Computed values

Task: estimate the r2SCAN meta-GGA result for Ta4RuC2 in Cmcm.
Answer: absorption of a small sphere in water (400 to 700 nm) 12 μm²/μm³ and absorption of a small sphere in water (700 to 1350 nm) 4.6 μm²/μm³

Task: estimate the r2SCAN meta-GGA result for Ba4CaZn5 in P4/mmm.
Answer: absorption of a small sphere in water (400 to 700 nm) 38 μm²/μm³ and absorption of a small sphere in water (700 to 1350 nm) 7.2 μm²/μm³

Q: What does r2SCAN meta-GGA give for SrPdCuGa2 in I-4m2?
A: The absorption of a small sphere in water (400 to 700 nm) is 35 μm²/μm³ and the absorption of a small sphere in water (700 to 1350 nm) is 4.8 μm²/μm³.

Task: estimate the r2SCAN meta-GGA result for MgTi4Ir5 in P4/mmm.
Answer: absorption of a small sphere in water (400 to 700 nm) 10 μm²/μm³ and absorption of a small sphere in water (700 to 1350 nm) 4.1 μm²/μm³

Task: estimate the r2SCAN meta-GGA result for Ru6Ga5Sb in Immm.
Answer: absorption of a small sphere in water (400 to 700 nm) 14 μm²/μm³ and absorption of a small sphere in water (700 to 1350 nm) 13 μm²/μm³

Q: What does r2SCAN meta-GGA give for EuScAs in I4/mmm?
A: The absorption of a small sphere in water (400 to 700 nm) is 11 μm²/μm³ and the absorption of a small sphere in water (700 to 1350 nm) is 8.6 μm²/μm³.

Task: estimate the r2SCAN meta-GGA result for C40 NbSi2.
Answer: absorption of a small sphere in water (400 to 700 nm) 7.0 μm²/μm³ and absorption of a small sphere in water (700 to 1350 nm) 3.1 μm²/μm³

Task: estimate the r2SCAN meta-GGA result for Ta4VMo5 in P4/mmm.
Answer: absorption of a small sphere in water (400 to 700 nm) 12 μm²/μm³ and absorption of a small sphere in water (700 to 1350 nm) 4.2 μm²/μm³

Q: What does r2SCAN meta-GGA give for Ca2Cu7Ga in P-4m2?
A: The absorption of a small sphere in water (400 to 700 nm) is 27 μm²/μm³ and the absorption of a small sphere in water (700 to 1350 nm) is 2.7 μm²/μm³.

Q: What does r2SCAN meta-GGA give for Cu6InAl6 in Immm?
A: The absorption of a small sphere in water (400 to 700 nm) is 9.4 μm²/μm³ and the absorption of a small sphere in water (700 to 1350 nm) is 2.8 μm²/μm³.

Q: What does r2SCAN meta-GGA give for Sc3Hf2Al3 in Immm?
A: The absorption of a small sphere in water (400 to 700 nm) is 13 μm²/μm³ and the absorption of a small sphere in water (700 to 1350 nm) is 3.9 μm²/μm³.

Q: What does r2SCAN meta-GGA give for Sr2Au6Ga3 in R-3c?
A: The absorption of a small sphere in water (400 to 700 nm) is 21 μm²/μm³ and the absorption of a small sphere in water (700 to 1350 nm) is 4.5 μm²/μm³.

Q: What does r2SCAN meta-GGA give for La2Ni2Ga3 in C2/m?
A: The absorption of a small sphere in water (400 to 700 nm) is 17 μm²/μm³ and the absorption of a small sphere in water (700 to 1350 nm) is 5.5 μm²/μm³.

Task: estimate the r2SCAN meta-GGA result for V5Ni4P4 in I4/m.
Answer: absorption of a small sphere in water (400 to 700 nm) 13 μm²/μm³ and absorption of a small sphere in water (700 to 1350 nm) 4.6 μm²/μm³

Q: What does r2SCAN meta-GGA give for PuZrB4 in P6/mmm?
A: The absorption of a small sphere in water (400 to 700 nm) is 13 μm²/μm³ and the absorption of a small sphere in water (700 to 1350 nm) is 4.5 μm²/μm³.

Q: What does r2SCAN meta-GGA give for L21 Cu2ZrIn?
A: The absorption of a small sphere in water (400 to 700 nm) is 14 μm²/μm³ and the absorption of a small sphere in water (700 to 1350 nm) is 7.2 μm²/μm³.

Q: What does r2SCAN meta-GGA give for LaAu2Sn in P63/mmc?
A: The absorption of a small sphere in water (400 to 700 nm) is 18 μm²/μm³ and the absorption of a small sphere in water (700 to 1350 nm) is 6.9 μm²/μm³.

Task: estimate the r2SCAN+rVV10 result for PuBi in Fm-3m.
Answer: absorption of a small sphere in water (400 to 700 nm) 13 μm²/μm³ and absorption of a small sphere in water (700 to 1350 nm) 5.5 μm²/μm³

Task: estimate the r2SCAN meta-GGA result for GaAl5 in P-3m1.
Answer: absorption of a small sphere in water (400 to 700 nm) 2.5 μm²/μm³ and absorption of a small sphere in water (700 to 1350 nm) 0.87 μm²/μm³

Q: What does r2SCAN meta-GGA give for NbCoNi4 in F-43m?
A: The absorption of a small sphere in water (400 to 700 nm) is 12 μm²/μm³ and the absorption of a small sphere in water (700 to 1350 nm) is 3.3 μm²/μm³.

Q: What does r2SCAN meta-GGA give for Zr2Ni2Rh in P4/mbm?
A: The absorption of a small sphere in water (400 to 700 nm) is 13 μm²/μm³ and the absorption of a small sphere in water (700 to 1350 nm) is 4.9 μm²/μm³.

Task: estimate the r2SCAN meta-GGA result for Fe3Rh in Immm.
Answer: absorption of a small sphere in water (400 to 700 nm) 13 μm²/μm³ and absorption of a small sphere in water (700 to 1350 nm) 5.1 μm²/μm³

Q: What does r2SCAN+rVV10 give for Ba3Ge2Bi2 in Immm?
A: The absorption of a small sphere in water (400 to 700 nm) is 13 μm²/μm³ and the absorption of a small sphere in water (700 to 1350 nm) is 6.8 μm²/μm³.

Q: What does r2SCAN meta-GGA give for Li2Sr3Tl in P-3m1?
A: The absorption of a small sphere in water (400 to 700 nm) is 44 μm²/μm³ and the absorption of a small sphere in water (700 to 1350 nm) is 11 μm²/μm³.

Q: What does r2SCAN meta-GGA give for MnCo2CuN in P4/mmm?
A: The absorption of a small sphere in water (400 to 700 nm) is 16 μm²/μm³ and the absorption of a small sphere in water (700 to 1350 nm) is 5.9 μm²/μm³.

Task: estimate the r2SCAN meta-GGA result for SrAu2Ga2 in P4/nmm.
Answer: absorption of a small sphere in water (400 to 700 nm) 22 μm²/μm³ and absorption of a small sphere in water (700 to 1350 nm) 4.4 μm²/μm³

Task: estimate the r2SCAN meta-GGA result for TiVMoPt in F-43m.
Answer: absorption of a small sphere in water (400 to 700 nm) 7.4 μm²/μm³ and absorption of a small sphere in water (700 to 1350 nm) 2.6 μm²/μm³

Q: What does r2SCAN meta-GGA give for Ni3Zn2 in R-3m?
A: The absorption of a small sphere in water (400 to 700 nm) is 22 μm²/μm³ and the absorption of a small sphere in water (700 to 1350 nm) is 6.1 μm²/μm³.

Q: What does r2SCAN meta-GGA give for YAg2Al in Fm-3m?
A: The absorption of a small sphere in water (400 to 700 nm) is 19 μm²/μm³ and the absorption of a small sphere in water (700 to 1350 nm) is 6.7 μm²/μm³.

Task: estimate the r2SCAN meta-GGA result for LaCu9Al4 in I4/mcm.
Answer: absorption of a small sphere in water (400 to 700 nm) 20 μm²/μm³ and absorption of a small sphere in water (700 to 1350 nm) 4.6 μm²/μm³

Task: estimate the r2SCAN meta-GGA result for MgRh2Si in Fm-3m.
Answer: absorption of a small sphere in water (400 to 700 nm) 17 μm²/μm³ and absorption of a small sphere in water (700 to 1350 nm) 6.9 μm²/μm³

Q: What does r2SCAN+rVV10 give for Ta2TeSe2 in C2/m?
A: The absorption of a small sphere in water (400 to 700 nm) is 11 μm²/μm³ and the absorption of a small sphere in water (700 to 1350 nm) is 5.1 μm²/μm³.